aluminum gallium sulfide (AlGaS₃) (space group Cc, monoclinic) was studied in PET-OMat-S+D3(BJ) (machine-learned potential), where its formation energy from the elements equals -0.96 eV per atom.

Within HSE06+D3(BJ), Bi2N (space group R-3m) is found to have a formation energy from the elements of 0.75 eV per atom.

Within GGA-PBEsol, scandium indium aluminum nitride (ScIn₂AlN₄) (space group Cmmm, orthorhombic) is found to have a formation energy from the elements of -0.66 eV per atom.

In₃Al₃P₅Bi (space group Cm, monoclinic) was studied in PET-OMAD-S+D3(BJ) (machine-learned potential), where its formation energy from the elements equals -0.19 eV per atom.